Ta3W3Mo2 (Immm)
functional: EAM (force field)
lowest optical phonon frequency at Γ (imaginary shown as negative): 76.04 cm⁻¹

W$_4$Ru$_5$Ag (C2/m)
functional: PET-MAD-S 1.6 (machine-learned potential)
lowest optical phonon frequency at Γ (imaginary shown as negative): 61.67 cm⁻¹